DFT results

At the PBE level, monoclinic KH2P [#11] shows a transverse speed of sound in a polycrystal of 1.657 km/s and an elastic Debye temperature of 200.5 K.
At the PBE level, the (11-20) surface of hexagonal MoPH [#187] (slab thickness = 6.1 Å) (remark: doubtful) shows a density of states within about 0.2 eV of the Fermi level of 0.247 states/eV per atom.
At the r2SCAN level, a thin (100)-oriented layer of GaMnNi2 (~8 Å thick ({110} of the parent tetragonal lattice), outermost Mn replaced by W) shows a density of states within about 0.2 eV of the Fermi level of 0.784 states/eV per atom, a spin polarisation near the Fermi level of 10.50 % and a largest spin moment on one atom of 3.564 μB.
According to PBE+D3, the (010) surface of orthorhombic ordered Mg0.8Cd0.2O [#71] (slab thickness = 4.4 Å) has an ionization energy of 4.91 eV.
At the PBEsol level, a neutral Al monovacancy in trigonal ordered Ga0.5Al0.5As [#156] (biaxially strained by -0.8% in the (0001) plane, cell of 36 atoms) (remark: doubtful) shows a net spin moment of the cell of 0.182 μB and a largest spin moment on one atom of 0.021 μB.
At the GLLB-SC level, a sheet of Bi3SbTe6 [Cm] (2 layers) shows a theoretical band gap of 0.91 eV.
According to PBEsol, the (010) surface of orthorhombic AlIn2As2Sb [#44] (slab thickness = 6.5 Å) has a surface energy of 0.61 J/m².
According to PBE, the (11-20) surface of rhombohedral PdNi [#166] (slab thickness = 8.1 Å) has a surface energy of 1.67 J/m².
According to PBE, the (001) surface of orthorhombic ZnMg2O3 [#71] (slab thickness = 9.1 Å) has an ionization energy of 4.41 eV.
At the r2SCAN level, a neutral Zn monovacancy in rhombohedral Ni3ZnO4 [#166] (32 atoms per supercell) (remark: doubtful: the moment doesn't fit the electron count, so bands are partly filled on this k-mesh) shows a net spin moment of the cell of 1.587 μB and a largest spin moment on one atom of 1.614 μB.
At the MACE-MPA-0 (machine-learned potential) level, orthorhombic TaY3O7 [#63] shows a formation energy of -3.56 eV per atom.
According to PBE, the (110) surface of tetragonal SnZnIrRu [#99] (slab thickness = 6.6 Å) has a density of states within about 0.2 eV of the Fermi level of 0.953 states/eV per atom.
According to MACE-MPA-0 (machine-learned potential), the (100) surface of monoclinic WVSi4 [#12] (slab thickness = 15.7 Å) has a surface energy of 1.84 J/m².
At the PBEsol level, TiMoAl4 [C2/m] shows a lattice constant a of 7.829 Å, a lattice constant b of 7.708 Å, a lattice constant c of 6.361 Å, a density of 4.590 g/cm³, a mean distance to the nearest neighbour of 2.633 Å and a β of the conventional cell of 108.4 °.
According to HSE06@PBE, a two-dimensional structure of monoclinic PtSnS2Se2 [#10] (1L) has an ionization energy of 6.56 eV.
According to r2SCAN, orthorhombic W5Ta3 [#47] has a volume of 16.6 Å³ per atom.